Simulation summary

Within r2SCAN, a (10$\bar{1}$0)-oriented surface of Ti$_{6}$ZnAs$_{2}$ in P$\bar{6}$2m (5.9 Å film) is found to have a calculated E$_{gap}$ of 0.00 eV.